{"compound": "elemental silicon", "space_group": "No. 227", "system": "cleavage through a sheet of In on Si sites in the (100) plane, In areal density 1.69 nm⁻², i.e. 1 per 4 in-plane primitive cells, uncharged cell, interlayer spacing 1.36 Å at the cut", "method": "r2SCAN+rVV10 on r2SCAN geometries", "remark": "not checked against measurements", "change in unrelaxed cleavage energy per In atom with respect to the pristine crystal [eV]": -2.24, "critical stress σc for rigid cleavage, estimated at the r²SCAN peak-stress opening [GPa]": 28.8, "peak traction change Δσ_max/σ_max,0 relative to the pure crystal (estimated at the r²SCAN peak opening) [%]": -14.9}